Within CCSD(T)//ωB97M-V, the gas-phase reaction NbH5 + H2O → NbH4(OH) + H2 (remark: not checked against measurements; the reactants first form a complex; the barrier from the reactants' complex may be much higher) is found to have an apparent enthalpy barrier of the single step at 298 K, relative to infinitely separated reactants of -65.4 kJ/mol.